crystal  symmetry  case  theory  remark  result
splitting of surface-bound Al(N(CH3)3) into Al and N(CH3)3 adsorbates on a NiAl(100) slab terminated by a layer of aluminum  -  -  harmonic transition-state theory on r2SCAN+rVV10//rev-vdW-DF2  the same calculation in rev-vdW-DF2 missed its lab check on barriers  log10 of the forward rate coefficient in s⁻¹ at 200 °C 3.1; log10 of the forward rate coefficient in s⁻¹ at 300 °C 4.9; log10 of the forward rate coefficient in s⁻¹ at 400 °C 6.2; log10 of the backward rate constant in site⁻¹ s⁻¹ at 300 °C and unit coverages 5.9
alpha-gallium nitride  -  hydrogen–iron complex (H_i–Fe_Ga), net spin 5 μB at charge +1 and 4 μB at charge 0, in a metastable form at charge 0  DD-r2SCAN  a lower electronic state was found; such barriers missed their lab check, and real ones can be far lower  electron capture barrier from Marcus theory (initial charge state +1) 0.31 eV; classical barrier for hole capture at charge state 0 (configuration-coordinate diagram) 0.88 eV; Marcus barrier for valence-band hole capture by the 0 charge state 0.27 eV
amorphous Ga-Zn oxide (Ga:Zn = 1:5)  -  Zn atom (bonded to 4 O at 1.88 to 2.12 Å), defect-free, quenched sample 3  LAK on r2SCAN geometries  such values missed their lab check; a learned potential made the glass  nuclear quadrupole coupling constant C_Q of ⁶⁷Zn 25.7 MHz
C/1H-MoS2 (one C atom, free-standing monolayer, one top-side V_S)  -  -  rev-vdW-DF2 on r2SCAN+rVV10 geometries  r2SCAN+rVV10 missed the one such barrier measured; bonds of the sheet break open; new bonds form within the sheet; a lower site may be missing; only between two bound sites, not for getting free; partly strain, at r2SCAN+rVV10's lattice constant  activation energy for crossing the sheet downward from its landing site 4.32 eV; penetration barrier from the landing site, approaching from below 0.80 eV
slab model of the tetragonal ZrO2 (101) surface (P42/nmc, free-standing, 6 cation layers)  -  indexed on a 3.6 × 3.6 × 5.2 Å cell, bare, doped with 1 La for Zr and 1 F for O per 45 Å² cell, dopants in the middle layers  r2SCAN+rVV10  not checked against measurements  ⟨ECoN⟩ of La 7.9; average La–ligand distance in the first coordination shell 2.435 Å; average atoms-in-molecules (AIM) charge on lanthanum 2.16 e; mean cation-only coordination number of F 3; average F–ligand distance in the first coordination shell 2.260 Å; average atoms-in-molecules (AIM) charge on fluorine -0.81 e
bare Pt(111)  -  ordered monolayer of the sulfonic acid C18H38O3S (R-SO3H → RSO3* + ½ H2, R = octadecyl), 3.75 molecules per nm², 1 per cell  r2SCAN+rVV10 on rev-vdW-DF2 geometries  this kind of calculation missed its lab check; such changes were mostly too negative  change in work function after coating (Δφ) -0.17 eV
amorphous Ga-Zn oxide (Ga:Zn = 5:1)  -  Ga atom (bonded to 4 O; 3.60 Å from the defect) at an O vacancy holding two H (charge +2; as one H on metal and a hydroxyl; the missing O was bonded to 3 Ga; nearest metals Ga at 1.9 Å, Ga at 2.0 Å, Ga at 2.1 Å, Zn at 3.0 Å and Ga at 3.1 Å)  DFT-r2SCAN  such values missed their lab check; a learned potential made the glass  C_Q(⁷¹Ga) 14.7 MHz; electric field gradient asymmetry parameter 0.69
Mo(N(CH3)2)4 adsorbed on Mo(321) precovered with 6.6 CO per nm²  -  1.67 nm² cell  optB88-vdW//rev-vdW-DF2  the same calculation in rev-vdW-DF2 missed its lab check on clean surfaces; the layer rearranges into a higher form than its reference, and a lower one may exist  ΔE_ads (negative for stable adsorption) -3.15 eV
a-In–Ga–Zn–O with cation ratio In:Ga:Zn = 4:2:3  -  In atom (neighbours O at 2.10, 2.13, 2.15, 2.15 and 2.20 Å; nearest metal Zn at 3.24 Å; 2.14 Å from the defect) at an O vacancy (charge +2; the missing O was bonded to 2 In, 1 Ga and 1 Zn; nearest metals In at 2.1 Å, Zn at 2.3 Å, Ga at 2.5 Å, In at 2.7 Å and In at 3.4 Å)  LAK on r2SCAN geometries  such values missed their lab check, which had only other elements; a learned potential made the glass  nuclear quadrupole interaction constant C_Q(¹¹⁵In) 236 MHz; electric field gradient asymmetry parameter 0.19
tungsten  Pm-3n  iridium diffusion by exchange with a vacancy, on W's site, paired with a vacancy of W  optB86b-vdW on r2SCAN geometries  not checked against measurements  migration energy for three-dimensional diffusion 3.31 eV; maximum saddle-point energy of the dopant-moving jumps, with the lowest dopant–vacancy pair as zero 3.25 eV; Eb(solute–vacancy), with Eb > 0 for attraction 0.30 eV
Si(111) terminated with one H per outermost Si atom  -  etch step (*Si)GeCl3 + Cl(g) → *Si• + GeCl4(g) (Cl• breaking the last Ge-Si back bond, from the Ge side), 1.15 nm² cell  r2SCAN+rVV10  this method missed its lab check on barriers; semilocal DFT tends to lower or remove radicals' barriers; without the halogen atom's spin-orbit coupling  ETS − E_separated reactants -0.08 eV
Y interstitial in amorphous SiOCN with an H content of 11%  -  charge +1, Fermi level at mid-gap, mean over cells' lowest sites  HSE06 on r2SCAN geometries  not checked against measurements; the glass is a bond-switching model  E_sol vs. isolated Y atom -5.30 eV
a Si dangling bond (backed by three O) with added SH near the interface of SiO2 on Si0.5Ge0.5(001) strained to Si  -  3.2 Å into the amorphous SiO2 from interface 2  HISS  one site in one model; the site was built around H, so may be tight; a lower structure may be missing; its depth differs with its charge; not checked against measurements  passivation reaction energy (negative if exothermic) exchanging atoms with orthorhombic S8 and H2 molecules (Fermi level at mid-gap of Si0.5Ge0.5) -2.78 eV; reaction energy for defect + H2S → passivated defect + 1/2 H2 (negative if exothermic), Fermi level at midgap of Si0.5Ge0.5 -2.28 eV
diamond-cubic germanium  -  substitutional beryllium (BeGe), in its lowest form at each charge  DD-r2SCAN  -  ΔV_rel (q = -2, EF = EV) -9.7 Å³; V_rel (q = -2, EF = CBM) -25.2 Å³; dE_f/dε_∥ ((001) biaxial strain, tension positive, charge state -2, EF = E_VBM) 58 meV/%; formation energy change per unit tensile strain under [110] uniaxial stress, q = -2, EF at the valence band maximum 29 meV/%
amorphous indium-gallium oxide (2:1 In:Ga)  -  In atom (bonded to 6 O; 3.18 Å from the defect) at interstitial H (charge +1; as a hydroxyl; nearest metals In at 2.3 Å, Ga at 2.4 Å, Ga at 2.7 Å, In at 3.0 Å and In at 3.2 Å)  DFT-r2SCAN  not checked against measurements; a learned potential made the glass; without the cell's charged background, about 0.2 eV higher per unit of positive charge; with the core hole its sign may differ  In 1s binding energy shift in the initial-state approximation, relative to the In mean in the pristine film 0.24 eV; initial-state In 1s core-level shift (CLS) from the same atom's binding energy in the pristine structure 0.23 eV
B1-phase ZnO with Li occupying 16.7% and Sc occupying 16.7% of cation sites  -  stress-free, one quasi-random Zn32Li8Sc8O48 cell  DFT-PBEsol  the same calculation in HSE06 missed its lab check  calculated bandgap energy (counting any defect levels) 1.9 eV
beta-Ga2O3  C2/m  Mg on Ga's site, on the 4i site with 6 O neighbours at a mean 2.00 Å  DFT-r2SCAN  -  number of unpaired electrons per defect of charge +1 0.0
o-hafnium oxide  Pca21  magnesium at the hafnium position (MgHf), net spin 0 μB at charge 0 and 1 μB at charge -1  DFT-r2SCAN  one charge is never the lowest (negative U)  generalized coordinate change ΔQ, charge states 0/-1 5.74 amu^½ Å; ΔR_max between charge states 0 and -1 0.90 Å
tantalum nitride  P-6m2  indium diffusion by exchange with a vacancy, on N's site, paired with a vacancy of N  DFT-r2SCAN  this method missed its lab check; may not be converged with the cell's size; a structure wasn't relaxed in its final electronic state  extrinsic diffusion activation energy (fixed vacancy concentration) 3.26 eV
the aqueous oxidation of the Si-Si bond of Si(SiH3)(OH)2-SiH3 (a cluster model of silicon) by H2O2  -  1 further explicit water, etchant at 1 mol/L, multistep oxidation  ωB97M-V/SMD//B3LYP-D4  this method missed its lab check  gas-phase electronic energy term in the Gibbs free energy barrier ΔG‡ at 25 °C 47.9 kJ mol⁻¹; contribution of implicit solvation to the free energy of activation at 25 °C -1.2 kJ mol⁻¹; ZPE correction to the activation free energy at 25 °C 4.0 kJ mol⁻¹; thermal enthalpy part of the Gibbs energy barrier at 25 °C -5.3 kJ mol⁻¹; −TΔS‡ at 25 °C 60.1 kJ mol⁻¹
β-Si3N4(0001) with 6.0 Si-H and 6.0 NH per nm²  -  etch step (*N)2(*NH)SiH + HF(g) → (*N)2SiHF···*NH2 (HF adding across the Si-N back bond (to *NH)), 1.50 nm² cell  transition-state theory on HSE06-D3(BJ)//r2SCAN+rVV10 with a CCSD(T) cluster correction  r2SCAN+rVV10 missed its lab check on barriers  log10(r/s⁻¹) for barrier crossing per vacant site from the gas at 1 Torr and 25 °C -12.9; log10(r/s⁻¹) for barrier crossing per vacant site from the gas at 1 Torr and 250 °C -6.4; log10(r/s⁻¹) for barrier crossing per vacant site from the gas at 1 Torr and 600 °C -2.9; log10 of the rate constant in s⁻¹ for passage from the adsorbed state through the TS at 25 °C -9.6; log10 of the rate constant in s⁻¹ for passage from the adsorbed state through the TS at 250 °C -0.3; log10 of the rate constant in s⁻¹ for passage from the adsorbed state through the TS at 600 °C 4.6
SiC  F-43m  Ge on Si's site at the C core of the 90° Shockley partial, Burgers vector 1/6⟨112⟩, line along ⟨110⟩, glide plane (111), core structure: glide set, with the double-period reconstruction, one defect per 12.3 Å of line  HSE06 on r2SCAN geometries  the same calculation in r2SCAN missed its lab check in Si  segregation energy to the dislocation for charge state 0, sign chosen so that positive means attraction 0.29 eV
α-cristobalite SiO2(101) slab bearing 4.9 single silanols (≡Si-OH) per square nanometer of surface  -  band of the O-H stretch of OH bonded to La (one mode per cell) at the reacting site after the step La-O-H* + HfCl4 → La-O-HfCl3* + HCl (earlier: LaCp3 binds at O-H and loses Cp as CpH, then H2O replaces the grafted group's Cp with OH, releasing CpH (twice)), 1.6 nm² cell  rev-vdW-DF2  not checked against measurements; the product may have lower forms  infrared intensity per cell for polarization perpendicular to the surface 29 km/mol
oxygen at an interstitial site near the junction of orthorhombic-phase Hf0.5Zr0.5O2(100) and amorphous SiO2  -  0.2 Å into the orthorhombic Hf0.5Zr0.5O2 from interface 1, bonded to 1 Hf + 2 Zr at charge +1, bonded to 1 Hf + 2 Zr at charge -2, Fermi level at the VBM of orthorhombic Hf0.5Zr0.5O2, against O2 molecules  HISS  one site in one model; the defect moves or rebonds away from this site; not checked against measurements  formation energy of the +1 charge state -1.38 eV; formation energy of the 0 charge state 1.03 eV; formation energy of the -1 charge state 4.40 eV; formation energy of the -2 charge state 6.16 eV
polar orthorhombic (Pca21) Hf0.5Zr0.5O2 with Lu on 6.25% of the cation sites and compensating vacancies on 1.56% of the O sites  -  (001) film at +2% biaxial strain, one quasi-random Hf15Zr15Lu2O63 cell, uniform polarization reversal with the polar and spacer layers swapping roles  r2SCAN+rVV10  not checked against measurements; the path passes a structure below both polar states  ferroelectric switching barrier 17.2 meV per formula unit
the aqueous reaction Si(NH2)3(SiH3) + H2O → Si(OH)(NH2)3 + SiH4  -  undissociated molecules at 1 mol/L in pure water, no explicit solvent  LC-ωPBE-D3(BJ)/SMD//B3LYP-D4  checked against only a few measurements  G(products) − G(reactants) at 25 °C -113.8 kJ mol⁻¹
the reaction WOF* → WF* + O* on Si-terminated tetragonal WSi2(112) precovered with 9.6 F per nm²  -  1.24 nm² cell  rev-vdW-DF2  this method missed its lab check on clean surfaces' barriers; the surface itself rearranges; the barrier may be too high, as the path starts above the reactants' lowest state; may include a further rebuilding of the surface  reverse barrier height, Eb,rev, from products at infinite separation on the surface 1.50 eV
reaction RuO(Cp)* → RuO* + (Cp)* on Ru(10-15)  -  -  harmonic transition-state theory on rev-vdW-DF2  this method missed its lab check on barriers; an adsorbate's ring lies on the surface, and has nearly left its metal; the barrier may be too low, as DFT didn't follow the whole path  log10 of the forward rate coefficient in s⁻¹ at 200 °C 10.0; log10 of the forward rate coefficient in s⁻¹ at 300 °C 10.6; log10 of the forward rate coefficient in s⁻¹ at 400 °C 10.9
dissociation of surface-bound cyclo[CH(SiI)CHCHCHCH] into cyclo[CH(Si)CHCHCHCH]* and I* on Mo5Si3(110) terminated by Si  -  -  harmonic transition-state theory on rev-vdW-DF2  this method missed its lab check on barriers; a bond is so stretched that an adsorbate may be little more than its pieces; the barrier may be far too high, as the path may not begin at the reactant's lowest pose  log10 of the forward rate coefficient in s⁻¹ at 200 °C 6.1; log10 of the forward rate coefficient in s⁻¹ at 300 °C 7.3; log10 of the forward rate coefficient in s⁻¹ at 400 °C 8.1
a-In–Ga–Zn–O with cation ratio In:Ga:Zn = 2:1:3  -  mean spectrum of 56 random O atoms, defect-free, 1 eV broadening, energy scale calibrated to ZnO's measured peak  r2SCAN with a full core hole  not checked against measurements; a learned potential made the glass  oxygen K-shell absorption cross-section σ at the spectrum's only peak 0.94 Mb
a-In–Ga–Zn–O with cation ratio In:Ga:Zn = 3:1:2  -  Zn atom (bonded to 5 O; 3.56 Å from the defect) at interstitial H (charge +1; as a hydroxyl; nearest metals In at 2.4 Å, In at 2.4 Å, Ga at 2.4 Å, Zn at 2.6 Å and Zn at 3.2 Å)  DFT-r2SCAN  such values missed their lab check; a learned potential made the glass; the sign means little, as η is near 1  nuclear quadrupole coupling constant C_Q of ⁶⁷Zn -12.3 MHz; electric field gradient asymmetry parameter 0.93
uncovered (111) face of In2O3 in its bixbyite form  -  C atom (bonded to 3 H and C; one of 2 alike) of intact adsorbed acetylacetone (enol), coverage 0.56 per nm²  HSE06 ΔSCF on r2SCAN+rVV10 geometries  at best metastable, as a reacted form is lower  binding energy Eb of the carbon 1s level with respect to the vacuum level of the surface without adsorbates (calibrated to one measured line) 289.68 eV